| Compound | Symmetry | System | Method | Remark | Result |
|---|---|---|---|---|---|
| β-TeO3 | - | Ir_{Te} center, 1 in 8 | DFT-PBEsol | - | total spin magnetic moment of the cell 3 Bohr magnetons; largest local spin magnetic moment μ_spin 1.279 Bohr magnetons |
| InSb-IV | Cmcm | Cu_{In} center (site 2 of 2), 1 in 12 | MACE-MPA-0 (machine-learned potential) | - | energy of substitution 0.79 eV |
| Zr3GeO | Cmcm | (110) face, 10.1 Å film | DFT-PBEsol | - | E_vac − EF 3.63 eV |
| ScRhTe | F-43m | Pt substituting for Rh, 1 in 8 | DFT-PBEsol | - | energy of substitution 0.72 eV |
| Pd2Al | Pnma | (001) face, 3.9 Å film | DFT-r2SCAN | - | E_vac − EF 4.50 eV |
| orthorhombic UB2C | - | (001) face, 4.1 Å film | PET-MAD-S 1.6 (machine-learned potential) | - | surface energy σ 2.97 J/m^2 |
| KLiO | Cmce | (110) face, 12.8 Å film | DFT-r2SCAN | - | surface energy σ 0.52 J/m^2 |
| HfNbN2 | Pbcm | (110) face, 8.0 Å film | MACE-MPA-0 (machine-learned potential) | - | surface energy σ 2.09 J/m^2 |
| Zr5Ru | P4/mmm | neutral Ru vacancy, 24-atom cell, Zr-rich | r2SCAN+SOC | - | formation energy E_f 0.81 eV |
| Sc5HfZn6 | - | (010) thin film, about 14 Å thick ({110} on the underlying cubic axes) | SOGGA | - | electronic density of states near the Fermi level (within about 0.2 eV) 1.087 states/eV per atom |
| AuBi2Sb | R-3m | (10-10) face, 6.2 Å film | HISS | - | calculated energy gap 0.00 eV |
| Fe6Co4PtNi | P4mm | Ir_{Co} center (site 1 of 4), 25% Ir | DFT-r2SCAN | - | electronic density of states near the Fermi level (within about 0.4 eV) 0.638 states/eV per atom; spin polarization near EF -58.39 %; total spin magnetic moment of the cell 26.27 Bohr magnetons; largest local spin magnetic moment μ_spin 3.292 Bohr magnetons |
| La2Ni3Ge | P-6m2 | - | PET-OMat-S (machine-learned potential) | without LO-TO splitting | ω_max(Γ) 241 cm⁻¹ |
| CdZn2S2Se | P63mc | (10-10) surface, 6.8 Å film | DFT-HSE06 | - | ⟨dNN⟩ 2.351 Å; geometric slab thickness excluding atomic radii 5.313 Å; shortest interatomic distance 2.219 Å |
| LaPt4Zn6 | P-6m2 | neutral Zn vacancy (12-fold site), 33-atom cell | N12 | - | electronic density of states near the Fermi level (within about 0.4 eV) 0.378 states/eV per atom |
| Suzuki-type Li6FeCl8 | - | Br_{Cl} center (6-fold site), 6.25% Br | DFT-r2SCAN | - | unit-cell parameter a 10.25 Å; ⟨dNN⟩ (dopant site, 6-fold coordination) 2.626 Å; change in average atomic volume 1.544 % |
| RuRh2Co2 | P3m1 | Au_{Co} center (next to 9 Co and 3 Rh), 8.33% Au | DFT-PBEsol | - | electronic density of states near the Fermi level (within about 0.4 eV) 1.252 states/eV per atom; spin polarization near EF -9.07 %; total spin magnetic moment of the cell 18.22 Bohr magnetons; largest local spin magnetic moment μ_spin 1.795 Bohr magnetons |
| Rh2Pd3 | - | (0001) thin film, about 11 Å thick ({111} on the underlying cubic axes), with Ru for the outermost Rh | MS1 | - | E_vac − EF 5.30 eV |
| Rb2NaScBr6 | I4/m | V_{Br}^0 center (4-fold site), 30-atom cell, from the pure elements | r2SCAN+rVV10 | doubtful: it includes the strain energy of another functional's geometry | formation energy E_f 4.14 eV |
| Sc5TiAs6 | C2/m | (010) face, 5.7 Å film | r2SCAN+SOC | - | electronic density of states near the Fermi level (within about 0.2 eV) 0.531 states/eV per atom |
| Rb2CuAuCl2Br4 | I4/mmm | (100) surface, 14.8 Å film | DFT-HSE06 | - | calculated min. direct gap 1.157 eV |
| Ba3ScPb2O9 | P-3m1 | Sb_{Pb} center, 1 in 4 | DFT-PBEsol | - | electronic density of states near the Fermi level (within about 0.4 eV) 0.555 states/eV per atom |
| Ti5MnRh4 | P4/mmm | (101) face, 11.6 Å film | DFT-PBEsol | - | magnetic moment 0.04 μB per atom |
| In3Se4 | R-3m | - | BEEF-vdW | - | enthalpy of formation -0.49 eV atom⁻¹ |